DFT results

hexagonal Al₃NiCoIrZr₃ (space group P-6, No. 174), +2.4% biaxial strain parallel to (0001) | MS0 | electronic density of states near the Fermi level (within about 0.2 eV) 0.466 states/eV per atom
orthorhombic PdSe₂ (space group Pnnm, No. 58) | r2SCAN+SOC | electronic density of states near the Fermi level (within about 0.2 eV) 0.559 states/eV per atom
Sc2PtAgAl4 (space group Amm2) | DFT-PBEsol | electronic density of states near the Fermi level (within about 0.2 eV) 0.301 states/eV per atom
Fe2PtPd (space group Pmmm) | rSCAN | electronic density of states near the Fermi level (within about 0.2 eV) 0.579 states/eV per atom | average Fermi velocity 5.035 10⁵ m/s | spin polarization near the Fermi level -59.74 % | largest local spin magnetic moment μ_spin 3.334 μ_B
orthorhombic MnHf₄ (space group Ibam, No. 72) | BEEF-vdW | electronic density of states near the Fermi level (within about 0.2 eV) 1.127 states/eV per atom | spin polarization near the Fermi level -9.34 % | largest local spin magnetic moment μ_spin 0.849 μ_B
trigonal Ni₄Co₅Rh (space group P3m1, No. 156), -2.25% biaxial strain parallel to (0001) | DFT-PBEsol | electronic density of states near the Fermi level (within about 0.2 eV) 1.089 states/eV per atom | spin polarization near the Fermi level -55.04 % | largest local spin magnetic moment μ_spin 1.731 μ_B | strain energy Es 18.98 meV atom⁻¹ | mean in-plane stress (negative in compression) -12.89 GPa
tetragonal Au₂Hf (space group I4/mmm, No. 139), external pressure of 6 GPa | DFT-r2SCAN | electronic density of states near the Fermi level (within about 0.2 eV) 0.463 states/eV per atom | average Fermi velocity 3.216 10⁵ m/s
YbCo2Ga2 (space group I4/mmm), -1% biaxial strain in the (001) plane | DFT-PBEsol (remark: doubtful: the average over energy may be far from the value at the Fermi level itself, and can even change the other way) | electronic density of states near the Fermi level (within about 0.2 eV) 2.088 states/eV per atom
TiSnPtSe6 (space group P3m1) | rSCAN | electronic density of states near the Fermi level (within about 0.2 eV) 0.142 states/eV per atom
hexagonal ZnAg₄Sr (space group P-6m2, No. 187), +2% biaxial strain parallel to (0001) | DFT-PBEsol (remark: doubtful) | electronic density of states near the Fermi level (within about 0.2 eV) 0.441 states/eV per atom
tetragonal AlCoRuV (space group P4mm, No. 99) | DFT (LDA) | electronic density of states near the Fermi level (within about 0.2 eV) 1.074 states/eV per atom | average Fermi velocity 1.874 10⁵ m/s | largest local spin magnetic moment μ_spin 0.000 μ_B
CsCl-type BiTh | DFT-PBEsol | electronic density of states near the Fermi level (within about 0.2 eV) 1.069 states/eV per atom | average Fermi velocity 3.813 10⁵ m/s | Voigt–Reuss–Hill shear modulus 31.27 GPa | modulus of elasticity (Hill average) 83.23 GPa | elastic tensor component C11 112.7 GPa | elastic tensor component C12 66.81 GPa
orthorhombic TiZr₂NbN₂ (space group Amm2, No. 38), with the lattice vectors of HfZr₂TiN₂ | mBEEF | electronic density of states near the Fermi level (within about 0.2 eV) 0.446 states/eV per atom
Mg5Pd4Pt (space group P4/mmm), +2.25% shear strain between [100] and [001] | mBEEF (remark: doubtful) | electronic density of states near the Fermi level (within about 0.2 eV) 0.234 states/eV per atom
tetragonal Ni₂Mo₃W₃ (space group P4mm, No. 99), +4.5% [001]/[110] shear strain | DFT-r2SCAN | electronic density of states near the Fermi level (within about 0.2 eV) 0.774 states/eV per atom | strain energy Es 13.59 meV atom⁻¹ | σ_shear 6.671 GPa
Sc2Ag (space group I4/mmm) | AM05 | electronic density of states near the Fermi level (within about 0.2 eV) 1.887 states/eV per atom | average Fermi velocity 1.948 10⁵ m/s